formula; system; method; remark; result
Zn-Zr co-doped wurtzite AlN with 8.33% Zn and 8.33% Zr on the cation sites; (0001)-oriented film at +1% biaxial strain, single Al40Zn4Zr4N48 special quasirandom structure, monodomain; r²SCAN+rVV10; not checked against measurements; "e33 1.98 C/m²; e31 -0.59 C/m²; e15 -0.26 C/m²; effective piezoelectric stress coefficient e31,f of a clamped film -1.36 C/m²"
In-Y co-doped wurtzite AlN with 4.17% In and 4.17% Y on the cation sites; fully relaxed, single Al44In2Y2N48 SQS, single domain; r²SCAN+rVV10; not checked against measurements; "e33 1.56 C/m²; e31 -0.62 C/m²; e15 -0.34 C/m²; effective piezoelectric stress coefficient e31,f of a clamped film -1.12 C/m²"
Ca-Zr co-doped wurtzite GaN with 8.33% Ca and 8.33% Zr on the cation sites; (0001)-oriented film at 0% biaxial strain, single Ga40Ca4Zr4N48 special quasirandom structure, monodomain; GGA-PBEsol; not checked against measurements; "e33 1.12 C/m²; e31 -0.46 C/m²; e15 -0.31 C/m²; effective piezoelectric stress coefficient e31,f of a clamped film -0.88 C/m²"
polar Pca2₁ ZrO2 containing In on 12.5% of cation sites together with compensating O-site vacancies on 3.12% of O sites; stress-free, one Zr28In4O62 SQS, monodomain, 1 = long axis, 3 = polarization direction with fluorite as the nonpolar reference; HSE; not checked against measurements; "e33 -1.34 C/m²; e31 -1.85 C/m²; e32 -1.58 C/m²; e15 -0.22 C/m²; e24 0.60 C/m²"
polar Pca2₁ Hf0.5Zr0.5O2 containing Ca on 3.12% of cation sites together with compensating O-site vacancies on 1.56% of O sites; film orientation (111), biaxial strain +1%, alloy model: one Zr16Hf15CaO63 SQS, domain state: single, tensor axes: 1 = long axis, 3 = P direction from the fluorite reference; GGA-PBEsol; not checked against measurements; "e33 -1.17 C/m²; e31 -1.48 C/m²; e32 -1.53 C/m²; e15 -0.25 C/m²; e24 0.70 C/m²"
polar o-HfO2 co-doped with cation-site Sc (12.5%) and anion-site F (6.25%); stress-free, one Hf28Sc4O60F4 SQS, monodomain, 1 = long axis, 3 = polarization direction with fluorite as the nonpolar reference; r²SCAN+rVV10; not checked against measurements; "e33 -1.18 C/m²; e31 -1.44 C/m²; e32 -1.37 C/m²; e15 -0.26 C/m²; e24 0.51 C/m²"
polar Pca2₁ Hf0.5Zr0.5O2 containing Be on 3.12% of cation sites together with compensating O-site vacancies on 1.56% of O sites; film orientation (001), biaxial strain -2%, alloy model: one Zr16Hf15BeO63 SQS, domain state: single, tensor axes: 1 = long axis, 3 = P direction from the fluorite reference; r²SCAN+rVV10; "not checked against measurements; functionals disagree widely"; e33 -0.95 C/m²
polar Pca2₁ ZrO2 containing Sr on 3.12% of cation sites together with compensating O-site vacancies on 1.56% of O sites; film orientation (111), biaxial strain 0%, alloy model: one Zr31SrO63 SQS, domain state: single, tensor axes: 1 = long axis, 3 = P direction from the fluorite reference; DFT-LDA; not checked against measurements; "e33 -1.76 C/m²; e31 -1.01 C/m²; e32 -1.81 C/m²; e15 -0.15 C/m²; e24 0.71 C/m²"
charge-compensated Al/Ge co-doped polar orthorhombic ZrO2 (Pca2_1) with Al on 6.25% and Ge on 3.12% of cation sites and vacancies on 1.56% of O sites; stress-free, one Zr29Al2GeO63 SQS, monodomain, 1 = long axis, 3 = polarization direction with fluorite as the nonpolar reference; r²SCAN+rVV10; "not checked against measurements; the polar phase is strongly distorted"; "e33 -1.47 C/m²; e31 -1.25 C/m²; e32 -2.04 C/m²; e15 -0.17 C/m²; e24 1.05 C/m²"
polar Pca2₁ Hf0.5Zr0.5O2 containing Mn on 9.38% of cation sites together with compensating O-site vacancies on 4.69% of O sites; stress-free, one Zr15Hf14Mn3O61 SQS, monodomain, 1 = long axis, 3 = polarization direction with fluorite as the nonpolar reference; GGA-PBEsol; not checked against measurements; "e33 -1.05 C/m²; e31 -0.24 C/m²; e32 -1.12 C/m²; e15 0.10 C/m²; e24 0.84 C/m²"
charge-compensated Al/Ce co-doped polar orthorhombic HfO2 (Pca2_1) with Al on 6.25% and Ce on 3.12% of cation sites and vacancies on 1.56% of O sites; stress-free, one Hf29Al2CeO63 SQS, monodomain, 1 = long axis, 3 = polarization direction with fluorite as the nonpolar reference; HSE; not checked against measurements; "e33 -1.40 C/m²; e31 -1.73 C/m²; e32 -1.34 C/m²; e15 -0.23 C/m²; e24 0.62 C/m²"
polar orthorhombic (Pca21) HfO2 with Sn on 3.12% of the cation sites and uncompensated vacancies on 1.56% of the O sites; stress-free, one quasi-random Hf31SnO63 cell, single domain, axis 1 the long one and 3 along the polarization as counted from fluorite; HSE; not checked against measurements; "e33 -1.18 C/m²; e31 -1.89 C/m²; e32 -1.48 C/m²; e15 -0.35 C/m²; e24 0.53 C/m²"
Mg-Hf co-doped wurtzite GaN with 4.17% Mg and 4.17% Hf on the cation sites; fully relaxed, single Ga44Mg2Hf2N48 SQS, single domain; r²SCAN+rVV10; not checked against measurements; "e33 0.94 C/m²; e31 -0.46 C/m²; e15 -0.31 C/m²; effective piezoelectric stress coefficient e31,f of a clamped film -0.73 C/m²"
polar orthorhombic (Pca21) ZrO2 with Ce on 6.25% of the cation sites; stress-free, one quasi-random Zr30Ce2O64 cell, single domain, axis 1 the long one and 3 along the polarization as counted from fluorite; HSE; not checked against measurements; "e33 -1.48 C/m²; e31 -1.99 C/m²; e32 -1.83 C/m²; e15 -0.30 C/m²; e24 0.65 C/m²"
Ga-doped wurtzite Al0.75Sc0.25N with Ga on 8.33% of cation sites; (0001)-oriented film at 0% biaxial strain, single Al32Sc12Ga4N48 special quasirandom structure, monodomain; DFT-LDA; not checked against measurements; "e33 2.34 C/m²; e31 -0.75 C/m²; e15 -0.30 C/m²; effective piezoelectric stress coefficient e31,f of a clamped film -2.07 C/m²"
polar orthorhombic (Pca21) Hf0.5Zr0.5O2 with Y on 12.5% of the cation sites and compensating vacancies on 3.12% of the O sites; (111) film at 0% biaxial strain, one quasi-random Hf14Zr14Y4O62 cell, single domain, axis 1 the long one and 3 along the polarization as counted from fluorite; DFT-LDA; not checked against measurements; "e33 -0.65 C/m²; e31 0.61 C/m²; e32 -0.95 C/m²; e15 0.32 C/m²; e24 0.95 C/m²"
Cd-doped wurtzite ZnO with Cd on 33.3% of cation sites; fully relaxed, single Zn32Cd16O48 SQS, single domain; r²SCAN+rVV10; not checked against measurements; "e33 1.48 C/m²; e31 -0.68 C/m²; e15 -0.55 C/m²; effective piezoelectric stress coefficient e31,f of a clamped film -1.62 C/m²"
wurtzite AlN with B on 8.33% of the cation sites and La on 8.33% of the cation sites; stress-free, one quasi-random Al40B4La4N48 cell, single domain; r²SCAN+rVV10; not checked against measurements; "e33 1.68 C/m²; e31 -0.48 C/m²; e15 -0.45 C/m²; effective piezoelectric stress coefficient e31,f of a clamped film -1.09 C/m²"
B-Gd co-doped wurtzite AlN with 8.33% B and 8.33% Gd on the cation sites; fully relaxed, single Al40B4Gd4N48 SQS, single domain; DFT-LDA; not checked against measurements; "e33 1.74 C/m²; e31 -0.57 C/m²; e15 -0.42 C/m²; effective piezoelectric stress coefficient e31,f of a clamped film -1.23 C/m²"
B-doped wurtzite Al0.67Sc0.33N with B on 8.33% of cation sites; (0001)-oriented film at -3% biaxial strain, single Al28Sc16B4N48 special quasirandom structure, monodomain; DFT-LDA; not checked against measurements; "e33 1.47 C/m²; e31 -0.77 C/m²; e15 -0.45 C/m²; effective piezoelectric stress coefficient e31,f of a clamped film -1.60 C/m²"
Sr-Si co-doped wurtzite GaN with 8.33% Sr and 8.33% Si on the cation sites; fully relaxed, single Ga40Sr4Si4N48 SQS, single domain; HSE; not checked against measurements; "e33 0.80 C/m²; e31 -0.30 C/m²; e15 -0.32 C/m²; effective piezoelectric stress coefficient e31,f of a clamped film -0.55 C/m²"
Ca-Hf co-doped wurtzite GaN with 8.33% Ca and 8.33% Hf on the cation sites; (0001)-oriented film at +2% biaxial strain, single Ga40Ca4Hf4N48 special quasirandom structure, monodomain; GGA-PBEsol; not checked against measurements; "e33 1.50 C/m²; e31 -0.30 C/m²; e15 -0.19 C/m²; effective piezoelectric stress coefficient e31,f of a clamped film -0.87 C/m²"
Gd-doped wurtzite GaN with Gd on 41.7% of cation sites; fully relaxed, single Ga28Gd20N48 SQS, single domain; r²SCAN+rVV10; not checked against measurements; "e33 1.67 C/m²; e31 -0.63 C/m²; e15 -0.39 C/m²; effective piezoelectric stress coefficient e31,f of a clamped film -1.60 C/m²"
Gd-doped wurtzite GaN with Gd on 8.33% of cation sites; (0001)-oriented film at -2% biaxial strain, single Ga44Gd4N48 special quasirandom structure, monodomain; GGA-PBEsol; not checked against measurements; "e33 0.66 C/m²; e31 -0.62 C/m²; e15 -0.42 C/m²; effective piezoelectric stress coefficient e31,f of a clamped film -0.84 C/m²"
La-doped wurtzite GaN with La on 4.17% of cation sites; fully relaxed, single Ga46La2N48 SQS, single domain; DFT-LDA; not checked against measurements; "e33 0.89 C/m²; e31 -0.49 C/m²; e15 -0.39 C/m²; effective piezoelectric stress coefficient e31,f of a clamped film -0.75 C/m²"
polar orthorhombic (Pca21) HfO2 with Lu on 6.25% of the cation sites and Ta on 6.25% of the cation sites; stress-free, one Hf28Lu2Ta2O64 SQS, monodomain, 1 = long axis, 3 = polarization direction with fluorite as the nonpolar reference; HSE; not checked against measurements; "e33 -1.29 C/m²; e31 -1.95 C/m²; e32 -1.41 C/m²; e15 -0.31 C/m²; e24 0.56 C/m²"
Mg-Si co-doped wurtzite GaN with 16.7% Mg and 16.7% Si on the cation sites; fully relaxed, single Ga32Mg8Si8N48 SQS, single domain; r²SCAN+rVV10; not checked against measurements; "e33 0.92 C/m²; e31 -0.45 C/m²; e15 -0.31 C/m²; effective piezoelectric stress coefficient e31,f of a clamped film -0.70 C/m²"
Pca2₁ HfO2; ε_biax = -2%, (001) film, monodomain, axes: 1 long, 3 along P (P = 0 in fluorite); r²SCAN+rVV10; not checked against measurements; "e33 -0.82 C/m²; e31 -0.92 C/m²; e32 -1.48 C/m²; e15 -0.04 C/m²; e24 0.77 C/m²"
Mg-doped wurtzite ZnO with Mg on 33.3% of cation sites; (0001)-oriented film at +2% biaxial strain, single Zn32Mg16O48 special quasirandom structure, monodomain; DFT-LDA; not checked against measurements; "e33 1.88 C/m²; e31 -0.59 C/m²; e15 -0.41 C/m²; effective piezoelectric stress coefficient e31,f of a clamped film -1.92 C/m²"
charge-compensated Gd/Ga co-doped polar orthorhombic ZrO2 (Pca2_1) with Gd on 6.25% and Ga on 6.25% of cation sites and vacancies on 3.12% of O sites; stress-free, one Zr28Gd2Ga2O62 SQS, monodomain, 1 = long axis, 3 = polarization direction with fluorite as the nonpolar reference; HSE; "not checked against measurements; functionals disagree widely"; e33 0.33 C/m²
polar orthorhombic (Pca21) HfO2 with La on 6.25% of the cation sites, compensating vacancies on 1.56% of the O sites and uncompensated vacancies on 3.12% of the O sites; stress-free, one quasi-random Hf30La2O61 cell, single domain, axis 1 the long one and 3 along the polarization as counted from fluorite; GGA-PBEsol; "not checked against measurements; the gap is narrow, which makes responses unsure"; "e33 -1.56 C/m²; e31 -1.35 C/m²; e32 -1.38 C/m²; e15 -0.19 C/m²; e24 0.67 C/m²"
HfO2:Sn (polar orthorhombic, Pca2_1) with Sn on 6.25% of cation sites and 3.12% of O sites vacant, the vacancies uncompensated; stress-free, one Hf30Sn2O62 SQS, monodomain, 1 = long axis, 3 = polarization direction with fluorite as the nonpolar reference; r²SCAN; not checked against measurements; "e33 -1.15 C/m²; e31 -1.98 C/m²; e32 -1.62 C/m²; e15 -0.39 C/m²; e24 0.54 C/m²"